CCSD(T)//ωB97X-D3(BJ) gives the gas-phase dissociative ionization e⁻ + AlH(OMe)2 → AlH(OMe)⁺ + OCH3 + 2 e⁻ (remark: not checked against measurements) a minimum energy thermochemically required for the reaction at 0 K of 11.80 eV.

ωB97M-V//ωB97X-D3(BJ) gives the gas-phase dissociative electron attachment e⁻ + SiEtF3 → SiF3⁻ + C2H5 (remark: not checked against measurements) a minimum energy thermochemically required for the reaction at 0 K of 1.69 eV.

r2SCAN-D4//ωB97X-D3(BJ) gives dissociative ionization of gas-phase RuOF3 by electron impact to give RuOF2⁺ + F + 2e⁻ (remark: not checked against measurements; a ground state's spin is unsure) a minimum energy thermochemically required for the reaction at 0 K of 13.66 eV.

r2SCAN-D4//ωB97X-D3(BJ) predicts that dissociative electron attachment to gas-phase BaH yielding H⁻ and Ba (remark: not checked against measurements) has a minimum energy thermochemically required for the reaction at 0 K of 1.74 eV.

CCSD(T)//ωB97X-D3(BJ) predicts that the gas-phase dissociative ionization e⁻ + YCl2(OMe) → YCl(OMe)⁺ + Cl + 2 e⁻ (remark: not checked against measurements) has a minimum energy thermochemically required for the reaction at 0 K of 11.32 eV.

PBE0-D3(BJ)//ωB97X-D3(BJ) predicts that the gas-phase dissociative ionization e⁻ + Ga(AsH3) → Ga⁺ + AsH3 + 2 e⁻ (remark: not checked against measurements) has a minimum energy thermochemically required for the reaction at 0 K of 6.29 eV.

B2GP-PLYP-D3(BJ)//ωB97X-D3(BJ) predicts that the gas-phase dissociative ionization e⁻ + Ga(CH2Ph)Cl2 → GaCl2 + CH2Ph⁺ + 2 e⁻ (remark: not checked against measurements) has a minimum energy thermochemically required for the reaction at 0 K of 9.84 eV.

B2GP-PLYP-D3(BJ)//ωB97X-D3(BJ) gives dissociative ionization of gas-phase MnF3 by electron impact to give MnF2⁺ + F + 2e⁻ (remark: not checked against measurements) a minimum energy thermochemically required for the reaction at 0 K of 14.24 eV.